DFT (r2SCAN) gives trigonal Ni1 Rh2 Ru7 (P3m1) (-1.5% biaxial strain in the (0001) plane) a density of electronic states g(E) within roughly 0.2 eV on either side of the Fermi level of 0.932 states/eV per atom, an energy relative to the unstrained structure of 12.47 meV atom⁻¹ and a mean biaxial stress (tension positive) of -10.42 GPa. AM05 gives cubic Cd1 F6 Tl2 Zn1 (Fm-3m) a bulk elastic modulus of 70 GPa. PET-MAD-S 1.6 (machine-learned potential) predicts that hexagonal Ca1 Ga2 Rh3 (P6/mmm) (remark: without LO-TO splitting) has a highest phonon wavenumber at q = 0 (without LO–TO splitting) of 286 cm⁻¹. DFT-PBEsol gives rhombohedral Ba2 Cu3 (R-3m) a density of electronic states g(E) within roughly 0.2 eV on either side of the Fermi level of 0.489 states/eV per atom.